Computed values

When a single Pd adatom at an A step (with a square microfacet) of Pt(111) is calculated with r2SCAN+rVV10 (remark: this method missed its lab check on metal adatoms; the slab's magnetism may be an artefact), the adatom adsorption energy at the lower step edge, referenced to the isolated atom (negative if bound) is -4.457 eV.